Simulation summary

| Compound | Symmetry | Theory | Energy of mixing from BeTe and BeS in the F-43m structure [meV/atom] |
|---|---|---|---|
| Be2TeS | P-4m2 | PET-OMAD-S (machine-learned potential) | 101.0 |
| Be4TeS3 | P-43m | PET-OMAD-S (machine-learned potential) | 85.15 |